Computed values

ErB2C2 [P4/mbm]; DFT (r2SCAN); highest mode slope: 5.4 cm-1/GPa; highest mode Gruneisen parameter: 0.67; least Gruneisen parameter of modes from 50 cm-1: -0.12; bulk modulus: 169 GPa
Ge2Sb2S5 [P-3m1]; r²SCAN+rVV10; highest mode slope: 6.5 cm-1/GPa; highest mode Gruneisen parameter: 0.51; least Gruneisen parameter of modes from 50 cm-1: -0.89; bulk modulus: 24 GPa
B2 VRu [Pm-3m]; DFT (r2SCAN); highest mode slope: 2.0 cm-1/GPa; highest mode Gruneisen parameter: 3.30; least Gruneisen parameter of modes from 50 cm-1: 3.3; bulk modulus: 247 GPa
YRh2Ge2 [I4/mmm]; DFT (r2SCAN); highest mode slope: 4.7 cm-1/GPa; highest mode Gruneisen parameter: 2.51; least Gruneisen parameter of modes from 50 cm-1: 1.3; bulk modulus: 144 GPa
BaTiO3 [C2221]; DFT (r2SCAN); highest mode slope: 5.0 cm-1/GPa; highest mode Gruneisen parameter: 0.76; bulk modulus: 121 GPa [experimental value: BaTiO3 (P4mm): bulk modulus 162 GPa]
Mg14ZnNiO16 [Pmmm]; r²SCAN+U; highest mode slope: 3.3 cm-1/GPa; highest mode Gruneisen parameter: 0.89; least Gruneisen parameter of modes from 50 cm-1: 0.45; bulk modulus: 171 GPa
AgAsF6 [R-3]; DFT (r2SCAN); highest mode slope: 7.0 cm-1/GPa; highest mode Gruneisen parameter: 0.17; least Gruneisen parameter of modes from 50 cm-1: 0.0; bulk modulus: 17 GPa
Sb8Te9 [R-3m]; r²SCAN+rVV10; highest mode slope: -0.4 cm-1/GPa; highest mode Gruneisen parameter: -0.07; least Gruneisen parameter of modes from 50 cm-1: -0.07; bulk modulus: 30 GPa
GaAlS3 [Cc]; DFT (r2SCAN); highest mode slope: 5.2 cm-1/GPa; highest mode Gruneisen parameter: 0.36; least Gruneisen parameter of modes from 50 cm-1: 0.1; bulk modulus: 35 GPa
Te2SO7 [Pmn21]; r²SCAN+rVV10; highest mode slope: -3.9 cm-1/GPa; highest mode Gruneisen parameter: -0.12; least Gruneisen parameter of modes from 50 cm-1: -1.1; bulk modulus: 37 GPa
γ-SnF2 [P41212]; DFT (r2SCAN); highest mode slope: -4.5 cm-1/GPa; highest mode Gruneisen parameter: -0.15; least Gruneisen parameter of modes from 50 cm-1: -1.1; bulk modulus: 15 GPa [experimental value: SnF2 (monoclinic, C2/c): bulk modulus 17.19 GPa (single crystal, 293 K, adiabatic, Hill average of single-crystal constants, ultrasonic pulse)]
Mg6Cu16Si7 [Fm-3m]; DFT (r2SCAN); highest mode slope: 5.4 cm-1/GPa; highest mode Gruneisen parameter: 1.63; least Gruneisen parameter of modes from 50 cm-1: 1.3; bulk modulus: 123 GPa